We ran DFT (PBEsol) on CaSc2Te2Se2 (P2/m) (remark: doubtful) and found that its electron effective mass is 0.36 m_e.
When K2La2Zr3SnO12 (I4mm) is calculated with r²SCAN+D3(BJ)-ATM (remark: doubtful), the electron effective mass is 0.76 m_e.
When the (001) surface of MoRuNi (C2/m) (18.0 Å film) is calculated with MACE-MPA-0 (machine-learned potential), the surface energy γ is 2.92 J/m^2.
We ran DFT (PBE) on the Pd-Cu-Sn compound Pd3CuSn4 (P-3m1) and found that its a is 4.100 Å, its c is 11.17 Å, its density ρ is 8.758 g/cm3, its nearest-neighbor distance averaged over all atoms is 2.735 Å and its shortest interatomic contact is 2.710 Å.
When the neutral point defect H_i in 2H-GaCuO2 (32-atom supercell, elemental reference states) is calculated with DFT (PBEsol) (remark: doubtful: it includes the strain energy of another functional's geometry), the defect formation enthalpy ΔH_f is 0.59 eV.
When the (11-20) facet of GeMg2Se3 (P-3m1) (d_slab = 3.9 Å) is calculated with HSE06 hybrid DFT, the computed E_g^dir is 2.955 eV.
When YScTaNbO8 (P2) is calculated with DFT (PBEsol), the average distance from Nb to its 4 nearest neighbors is 1.906 Å and the average distance from Ta to its 4 nearest neighbors is 1.952 Å.
When PbSnO2 (lead tin oxide) (P4mm) is calculated with rev-vdW-DF2, the atomic volume is 19.0 Å3/atom.
We ran DFT (PBE) on the (10-10) surface of FePd (R-3m) (3.9 Å film) and found that its surface energy γ is 1.61 J/m^2.
When the neutral point defect V_Pd in K2PdH4 (potassium palladium hydride) (I4/mmm) (35-atom supercell, elemental reference states) is calculated with DFT (PBE) (remark: doubtful: it includes the strain energy of another functional's geometry), the defect formation enthalpy ΔH_f is 0.95 eV.
When the (010) facet of indium monotelluride (C2/m) (d_slab = 8.9 Å) is calculated with DFT (PBE), the conduction band minimum below the vacuum level is 4.40 eV.
When Sr3SnHf2O9 (Cmmm) is calculated with DFT (PBE), the atomic volume is 14.1 Å3/atom.
When BeZnSTe (Cm) is calculated with PET-OMat-S (machine-learned potential), the bulk modulus B_0 is 60 GPa.
We ran DFT (PBEsol) on the (11-20) facet of MgCdZn2O4 (magnesium cadmium zinc oxide) (P3m1) (d_slab = 6.6 Å) and found that its nearest-neighbor distance averaged over all atoms is 1.936 Å, its geometric slab thickness excluding atomic radii is 5.591 Å and its shortest interatomic contact is 1.850 Å.
When Ti2Pt2GeSi (R3m) is calculated with DFT (PBEsol) (remark: without LO-TO splitting), the top zone-centre optical mode is 326 cm⁻¹.
We ran PBE+D3(BJ) on BiSbTe3 (R3m) and found that its ΔH_f is -0.18 eV atom⁻¹.